crystal, case, method, remark, net Nb growth per cycle (400 °C) [atoms/nm²], net Si growth per cycle (400 °C) [atoms/nm²]
"NbSi₂ thermal ALD with alternating Nb(CH₃)₃Cl₂ and Si₃H₈ pulses, Nb(CH₃)₃Cl₂ first, on Si-terminated NbSi₂(101̄2)", "doses: 10 Pa for 2 s then 100 Pa for 10 s, with 5 s purges", a mean-field microkinetic model on optB88-vdW//rev-vdW-DF2 (worse than guessing on published processes), "this model missed its lab check; the model has no sink for the precursor's carbon, so any that stays limits growth; some by-products' volatility is assumed; saturation is unsure, as dense layers rebuild the surface; no growth of NbSi2, with solid C favoured; that may be false, as this functional puts deposition too far uphill; not yet steady", 0.00, 0.00